First-principles data

compound; symmetry; system; method; remark; result
Bi2HgO4; P21/c; -; HSE06 hybrid DFT; -; "calculated smallest direct band-gap energy E_g,dir 2.99 eV; bandgap calculated with spin–orbit coupling (SOC) 2.79 eV"
BaSrCuGaO3Se; P4/nmm; -; r²SCAN+rVV10; -; formation energy -2.20 eV per atom
TiTaB3; Cmcm; -; DFT (PBEsol); -; cell volume per atom 9.5 Å³/atom
CaPb3Ru4O14; R-3m; -; r2SCAN meta-GGA; the magnetic order is undecided; magnetic moment 0.00 μ_B/atom
hexagonal ZrO; -; -; r2SCAN meta-GGA; -; "volumetric mass density 6.92 g/cm^3; energy relative to competing phases -42 meV atom⁻¹; atomisation energy per atom 7.17 eV per atom; density of states at the Fermi level 0.02 per eV per atom"
SrMo3S4; P-1; -; r²SCAN+rVV10; -; formation energy -1.15 eV per atom
NaTiSe4; P21/c; -; HSE06 hybrid DFT; -; calculated smallest direct band-gap energy E_g,dir 1.72 eV
Hf2ZrO6; P42/mnm; -; HSE06 hybrid DFT; -; calculated smallest direct band-gap energy E_g,dir 5.47 eV
K3DySc2O6; P63/mcm; -; HSE06 hybrid DFT; 4f moments left out; magnetic moment 0.00 μ_B/atom
BaSc2ZrS6; C2/m; -; r²SCAN+rVV10; -; "shear modulus G 28 GPa; Young's modulus E 69 GPa"
Cr8PaSn8As7O48; Cmm2; -; r²SCAN+U; -; "volumetric mass density 6.28 g/cm^3; energy relative to competing phases 48 meV atom⁻¹"
Al2SnS4; P43212; -; r²SCAN+rVV10; -; "flatness of the Wulff polyhedron 1; Wulff shape sphericity Ψ 0.82; 5 nm particle formation energy -0.930 eV per atom"
BiReO5; P-1; -; r²SCAN+rVV10; -; E_exf 20.1 meV Å⁻²
BaGe2Se5; Fd-3m; -; r²SCAN+rVV10; -; bulk modulus B_0 29 GPa
VO2F; C2/m; -; r²SCAN+rVV10; -; cell volume per atom 14.7 Å³/atom
RbMo26Bi4; P4/mmm; -; r2SCAN meta-GGA; -; formation energy 0.04 eV per atom
MgHgCdZnTe4; I-4; -; HSE06+D3; -; calculated VBM–CBM gap 1.76 eV
CuAlMo2O8; P-1; -; HSE06 hybrid DFT; -; calculated VBM–CBM gap 3.59 eV
Li3In3Ga2Nb4O8; P-3; -; r2SCAN meta-GGA; -; cell volume per atom 13.2 Å³/atom
KTmZrSe4; P2/c; gap: HSE06, wavelength: 589, thickness: 500; r²SCAN+rVV10 with independent particles and HSE06's gap; -; "polarization anisotropy of the absorption onset 0.18 eV; linear absorption coefficient at a wavelength of 589 nm 0.00 per μm; theoretical maximum solar cell efficiency for a film 500 nm thick 10.7 %; electronic contribution to the relative permittivity at the independent-particle level 6.29"
CeMgV2O8; C2/m; (1 1 2)-oriented surface; r2SCAN meta-GGA; perhaps lowered by a distortion; surface energy γ 0.53 J/m2
BeGaB3O7; P21/m; (0 0 1)-oriented surface; r2SCAN meta-GGA; -; surface energy γ 1.13 J/m2
Dy2ScAlO6; P21/c; -; r2SCAN meta-GGA; 4f levels left out; calculated smallest direct band-gap energy E_g,dir 5.27 eV
AlTi6O3; P63/mmc; -; r2SCAN meta-GGA; -; formation energy -1.83 eV per atom
Ni13MnO14; P-1; neutral Ni vacancy, Ni-rich; r²SCAN+U; -; defect formation enthalpy ΔH_f 1.54 eV
RbSc4FeIrTe2; P4/mmm; -; r2SCAN meta-GGA; -; calculated VBM–CBM gap 0.00 eV
AlV2O4; R3m; -; r2SCAN meta-GGA; -; magnetic moment 0.29 μ_B/atom
Lu3ScO6; R-3; -; r2SCAN meta-GGA; -; calculated VBM–CBM gap 4.77 eV
MnIrGa; P63/mmc; -; r2SCAN meta-GGA; -; "volumetric mass density 12.06 g/cm^3; energy relative to competing phases 20 meV atom⁻¹; atomisation energy per atom 4.83 eV per atom; density of states at the Fermi level 0.35 per eV per atom"
PtMoO4; I-4; -; r²SCANh; -; formation energy -1.45 eV per atom
Cs2Sc6Se9; P-31m; -; r2SCAN meta-GGA; -; bulk modulus B_0 43 GPa
TlGa11Sb12; P3m1; -; r²SCAN+rVV10; -; formation energy -0.17 eV per atom